Formula, System, Functional, Remark, Result
ZrO2 (amorphous), "one He atom, at the transition state in the bottleneck of one simulation cell, within a ring of 4 Zr and 4 O, centered 1.62 Å from the nearest atom of the unperturbed glass, shortest contact He···O 1.90 Å", r²SCAN+rVV10, a learned potential made the glass, Bader topological charge of He -0.03 e; largest atomic displacement u_max (glass atoms only) 0.42 angstrom; glass strain energy 0.54 eV
"amorphous mixed oxide of indium, gallium and zinc in the atomic proportions 1:1:4", "O atom (bonded to 2 In, 1 Ga and 1 Zn; 3.95 Å from the defect) at interstitial H (charge -1; as H on metal; nearest metals Zn at 1.7 Å, In at 1.8 Å, Zn at 2.6 Å, Ga at 3.2 Å and Zn at 3.2 Å)", HSE06 on r²SCAN geometries, such values missed their lab check; a learned potential made the glass; usually not the lowest form at this charge, ¹⁷O quadrupolar coupling constant C_Q -2.28 MHz
gas-phase reaction Ga(acac)3 → Ga(acac)2 + acac, acac: acetylacetonato, a collision-limit estimate on r²SCAN-D4//PBE0-D3(BJ), not checked against measurements; the program warned about an electronic state, upper-limit estimate of log10(k∞ / s⁻¹) at T = 200 °C -20.1; upper-limit estimate of log10(k∞ / s⁻¹) at T = 300 °C -12.9; upper-limit estimate of log10(k∞ / s⁻¹) at T = 400 °C -7.8
reaction Ru(dmpd)* → Ru* + dmpd* on Ru(10-11), "dmpd: 2,4-dimethylpentadienyl", harmonic transition-state theory on optB88-vdW//rev-vdW-DF2, "the same calculation in rev-vdW-DF2 missed its lab check on barriers; no saddle, as the path falls straight to the products", "base-10 logarithm of the forward reaction rate constant in s⁻¹ at 200 °C 8.7; base-10 logarithm of the forward reaction rate constant in s⁻¹ at 300 °C 9.4; base-10 logarithm of the forward reaction rate constant in s⁻¹ at 400 °C 10.0; lg(k_rev/s⁻¹) at 300 °C, site-normalised, unit coverages 8.9"
"H-terminated Si0.75Ge0.25(001)-(2×1) apart from the reaction site, pseudomorphically strained to Si (−1.0%)", "reaction Ge2H6(g) → GeH3* + GeH3* (dissociative adsorption; GeH3 goes to the Ge atom and GeH3 to the Si atom) at the two atoms of one dimer (bare Si and bare Ge), A = 2.36 nm² per surface cell", ωB97M-V//r²SCAN+rVV10, r2SCAN+rVV10 missed its lab check on barriers; one random arrangement of the alloy, "surface reaction barrier from the adsorbed reactant, E_act 1.01 eV; ΔE‡ measured from the infinitely separated reactants 0.32 eV; ΔE‡_overall, largest rise from any state to a subsequent one 1.01 eV"
hydrogenated amorphous silicon carbonitride (SiCN:H) with 39% H (modelled as Si36N22C28H54), "reaction Si-CH3 + H2 → Si-H + CH4 of one molecule with one Si-CH3 bond, at one 1.86 Å bond picked for a low transition state, with the attacked Si bonded to 3 N and 1 C, and the leaving C to 3 H and 1 Si at angles of 109°, 112° and 113° to the bond", r²SCAN+rVV10, not checked against measurements; the glass is a bond-switching model, energy of the pre-reaction complex relative to the gas-phase molecule and the bare glass -0.09 eV
the second intermediate in the aqueous cleavage of the Ge-Ge bond of GeH(OH)2-GeH3 (a cluster model of germanium) by HF, "3 further explicit waters, etchant at 1 mol/L, associative path; at this point: with the bond broken and a new group on the center", B3LYP-D4/C-PCM, -, Ge–Ge_LG distance (LG: leaving group) 4.257 angstrom; d(Ge–F) of the new bond 1.778 angstrom; angle of the new bond relative to the bond to the leaving group 102 °
a-SiO2 with a surface OH coverage of 4.1 per nm², "reaction [CHO2]* + Hf(NMe2)4 → NMe2* + [CHO2]Hf(NMe2)3 (Hf(NMe2)4 = tetrakis(dimethylamido)hafnium) at a full inhibitor layer of HCOOH (bound by HCOOH + OH* → CHO2* + H2O; 4.1 per nm²), less one molecule per cell,, A = 1.45 nm² per cell", r²SCAN+rVV10, not checked against measurements; one patch of a glass that a learned potential made; the slab has a lower form, "adsorbed-product state energy with respect to the isolated reactants -1.63 eV; reaction energy to the fully separated products, referenced to the separated reactants -0.98 eV"